Calculated properties

r2SCAN gives WV₃N₄ [Pmm2] a near-Fermi-level density of states (DOS, window half-width ≈ 0.2 eV) of 0.312 states/eV per atom. MS0 predicts that ordered Ni₂Ge₀.₅Si₀.₅ [P4/mmm] (remark: doubtful) has a near-Fermi-level density of states (DOS, window half-width ≈ 0.2 eV) of 0.371 states/eV per atom. HSE06 predicts that Mn₃Al₂Sn [P3̄m1] (remark: doubtful: it relaxed to a cell whose proportions differ from the given one's by over 8%) has a near-Fermi-level density of states (DOS, window half-width ≈ 0.2 eV) of 0.460 states/eV per atom, a spin polarisation in the vicinity of the Fermi level of -39.49 % and a largest local spin magnetic moment μ_spin of 4.270 μ_B. MS1 gives Ca5Mg [P4/mmm] a near-Fermi-level density of states (DOS, window half-width ≈ 0.2 eV) of 0.924 states/eV per atom. TM gives TiRuSi [I4mm] a near-Fermi-level density of states (DOS, window half-width ≈ 0.2 eV) of 0.724 states/eV per atom and an average electron speed at the Fermi level of 2.444 10⁵ m/s. HSE06 predicts that TaV2SiC4 [P3m1] has a near-Fermi-level density of states (DOS, window half-width ≈ 0.2 eV) of 0.418 states/eV per atom. SCAN predicts that ordered PtS₁.₅Te₀.₅ [P3m1] (+1.5% biaxial strain parallel to (0001)) has a near-Fermi-level density of states (DOS, window half-width ≈ 0.2 eV) of 0.141 states/eV per atom. HSE06 gives BaMgZn₂ [Fm3̄m] a near-Fermi-level density of states (DOS, window half-width ≈ 0.2 eV) of 0.648 states/eV per atom and an average electron speed at the Fermi level of 4.318 10⁵ m/s.